crystal; space group; theory; shear modulus [GPa]; Young's modulus [GPa]
LaAgOSe; P4/nmm; r2SCAN+rVV10; 39; 99
AgAsSe; Pnma; r2SCAN; 10; 29
CaCe2PN5; I4/mcm; r2SCAN; 80; 207
MnRuSn₄; I422; r2SCAN; 60; 149
MnGaGe; Immm; r2SCAN; 44; 110
Sr2CaWO6; P21/c; r2SCAN+rVV10; 66; 170
Ir₂Nd₂O₇; Fd3̄m; r2SCAN; 78; 207
Ge₂S₅Sb₂; P3̄m1; r2SCAN+rVV10; 28; 69